The reaction PH3(g) → PH2* + H* (dissociative adsorption) at the two atoms of one dimer (bare Ge and bare Ge) on clean germanium (001) 2×1 surface under an equibiaxial in-plane strain of −3.0% (2.41 nm² cell) was studied in RPBE//r2SCAN+rVV10 (remark: not checked against measurements), where its binding energy before reaction (negative if bound) equals -0.38 eV and its energy of reaction, from isolated reactants to product equals -0.76 eV. An ordered monolayer of the carboxylic acid C19H38O2 (R-COOH → RCOO* + H*, R = octadecyl, H* on a surface anion) on bare (001) surface of the monoclinic polymorph of WO3 (3.69 molecules per nm², 2 per cell) was studied in optB88-vdW on rev-vdW-DF2 geometries (remark: this kind of calculation missed its lab check; such changes were mostly too negative; protons moved, so the layer isn't quite the equation's product), where its ΔWF upon coating (vacuum-level offset, band bending not included) equals -1.92 eV. Within transition-state theory on r2SCAN+rVV10, the etch step (*O)Si(OH)3 + H2O(g) → *OH + Si(OH)4(g) (H2O breaking the last Si-O back bond; once the site has reacted with 2 H2O) on a-SiO2 (4.1 OH/nm²) (at the Si that starts bonded to O at 1.61, O at 1.61, O at 1.63 and O at 1.65 Å, whose 1.63 Å bond breaks, 1.45 nm² cell) (remark: this method missed its lab check on barriers; one patch of a glass that a learned potential made; one site of one small amorphous model; the surface is metastable, as it has a lower form) is found to have a log10 reaction rate (s⁻¹ per free site, from gas, 1 Torr, 250 °C) of -5.9, a log10 reaction rate (s⁻¹ per free site, from gas, 1 Torr, 600 °C) of -2.6, a log10 of the rate constant in s⁻¹ for passage from the adsorbed state through the TS at 25 °C of -12.8, a log10 of the rate constant in s⁻¹ for passage from the adsorbed state through the TS at 250 °C of -2.3 and a log10 of the rate constant in s⁻¹ for passage from the adsorbed state through the TS at 600 °C of 3.2. Within r2SCAN-D4//ωB97X-D3(BJ), gaseous NiBr(NH2)⁺ (doublet, cation of: amidobromonickel) (remark: a ground state's spin is unsure; an electronic state is unsure) is found to have a ΔE_elec (quartet − doublet) of 0.01 eV.